Simulation summary

- BaNiO3-type BaTiS₃: r2SCAN maximum ρλ over the transport axes 495 ×10⁻¹⁶ Ω m²
- Sr4CuAu3 (space group Pmm2): r2SCAN maximum ρλ over the transport axes 30.6 ×10⁻¹⁶ Ω m²
- tetragonal intermetallic La₂MnPd₃Sn₄ (space group P4̄m2): r2SCAN maximum ρλ over the transport axes 141 ×10⁻¹⁶ Ω m²
- orthorhombic lanthanum silicide (La₄Si₇) (space group C222₁): r2SCAN maximum ρλ over the transport axes 38.8 ×10⁻¹⁶ Ω m²
- NiIrTe4 (space group P2/m): r2SCAN+rVV10 maximum ρλ over the transport axes 40.8 ×10⁻¹⁶ Ω m²
- hexagonal intermetallic Hf₄Ga₃ (space group P6/mmm): r2SCAN maximum ρλ over the transport axes 36.8 ×10⁻¹⁶ Ω m²
- tetragonal yttrium indium oxide (Y₄In₂O) (space group I4/mmm): r2SCAN maximum ρλ over the transport axes 93.5 ×10⁻¹⁶ Ω m²
- orthorhombic scandium zinc germanide (ScZn₂Ge₂) (space group Cmcm): r2SCAN maximum ρλ over the transport axes 23.3 ×10⁻¹⁶ Ω m²
- orthorhombic intermetallic TiNb₅Co₆ (space group Immm): r2SCAN maximum ρλ over the transport axes 17.1 ×10⁻¹⁶ Ω m², degree of spin polarization of the current -8 %
- rhombohedral intermetallic YSc₂Ni₉ (space group R3̄m): r2SCAN maximum ρλ over the transport axes 21.2 ×10⁻¹⁶ Ω m², degree of spin polarization of the current 8 %
- TiCuIn (space group Cmcm): r2SCAN maximum ρλ over the transport axes 39.0 ×10⁻¹⁶ Ω m²
- rhombohedral vanadium platinum nitride (V₂PtN) (space group R3̄m): r2SCAN maximum ρλ over the transport axes 23.9 ×10⁻¹⁶ Ω m²
- rhombohedral lithium chromium chloride (LiCr₃Cl₈) (space group R3̄m): r2SCAN+U+rVV10 maximum ρλ over the transport axes 148 ×10⁻¹⁶ Ω m², degree of spin polarization of the current 100 %
- orthorhombic intermetallic SrNi₂In (space group Pmma): r2SCAN maximum ρλ over the transport axes 16.6 ×10⁻¹⁶ Ω m², degree of spin polarization of the current 1 %
- tetragonal palladium tin antimonide (Pd₅SnSb) (space group P4/mmm): r2SCAN maximum ρλ over the transport axes 16.9 ×10⁻¹⁶ Ω m²
- ScRuRhIn (space group Pmmm): r2SCAN maximum ρλ over the transport axes 13.9 ×10⁻¹⁶ Ω m²
- tetragonal intermetallic BaLa₄ (space group I4/mmm): r2SCAN maximum ρλ over the transport axes 110 ×10⁻¹⁶ Ω m²
- tetragonal Sr₂Pd₄Ge₃Si (space group P4̄m2): r2SCAN maximum ρλ over the transport axes 36.7 ×10⁻¹⁶ Ω m²
- orthorhombic intermetallic Sc₂PtZn₃ (space group Fmmm): r2SCAN maximum ρλ over the transport axes 25.1 ×10⁻¹⁶ Ω m²
- MgPdIn3 (space group P21/c): r2SCAN maximum ρλ over the transport axes 14.9 ×10⁻¹⁶ Ω m²
- Li5Pd6Sn (space group Cmmm): r2SCAN maximum ρλ over the transport axes 17.6 ×10⁻¹⁶ Ω m²
- monoclinic intermetallic Sr₄RhAg₂ (space group C2/m): r2SCAN maximum ρλ over the transport axes 33.2 ×10⁻¹⁶ Ω m²
- tetragonal barium niobium oxide (BaNb₄O₆) (space group P4/mmm): r2SCAN maximum ρλ over the transport axes 26.5 ×10⁻¹⁶ Ω m²
- orthorhombic intermetallic Ba₃Pt₄In₄ (space group Immm): r2SCAN maximum ρλ over the transport axes 40.9 ×10⁻¹⁶ Ω m²